crystal  space group  case  functional  remark  substitution energy E_sub [eV]
Sr2IrPt3Ga4  C222  Sn_{Ga} defect (site 3 of 3), 1 out of 12  PET-MAD-S 1.6 (machine-learned potential)  -  0.48
BaBi2Al2O7  R32  As_{Bi} defect, 1 out of 8  PET-OMat-S (machine-learned potential)  -  -0.74
BaAu3Si  C2/m  La_{Ba} defect, 1 out of 6  SOGGA  doubtful: it includes the strain energy of another functional's geometry  -0.35
ordered Si1.5Ge0.5C  P1  In_{Si} defect (site 1 of 6), 1 out of 12  vdW-DF2  doubtful: it includes the strain energy of another functional's geometry  1.98
Y3BiO3  P-1  Se_{O} defect (site 3 of 3), 1 out of 12  r²SCAN  -  3.52
Pd6AgSb  P4/mmm  Cd_{Ag} defect, 1 out of 4  LDA  doubtful: it includes the strain energy of another functional's geometry  -0.97
InAl2NAs2  Cm  S_{N} defect, 1 out of 6  LDA  -  -0.26
SrTcO3  C2/m  Bi_{Tc} defect, 1 out of 6  GGA-PBEsol  doubtful: two programs disagree under PBEsol  3.23
Sn3Ge4Si5  Pm  Pb substituting for Si (site 3 of 5), 1 in 10  LDA  doubtful: it includes the strain energy of another functional's geometry  0.69
Ca3Ir2Si4  C2/m  Sr_{Ca} defect (8-fold site), 1 out of 9  HSE06  -  0.03
ilmenite-type cadmium metastannate  -  Ge_{O} defect, 1 out of 24  PBEsol+D3(BJ)  doubtful: it includes the strain energy of another functional's geometry  6.02
Zr3Ti3NiSb2  P31m  vanadium substituting for titanium, 1 out of 9  r²SCAN+SOC  doubtful: it includes the strain energy of another functional's geometry  0.65
rutile SnO2  P42/mnm  Co substituting for Sn, 1 in 8  r²SCAN  -  3.60
Y4GaAsS2  P2/m  O_{S} defect (site 2 of 2), 1 out of 8  GGA-PBEsol  -  -0.42
MgO  Ibam  F substituting for O (site 1 of 3), 1 in 24  GGA-PBEsol  -  1.20
BaAuGe  P213  In_{Au} defect, 1 out of 8  SOGGA  doubtful: it includes the strain energy of another functional's geometry  0.83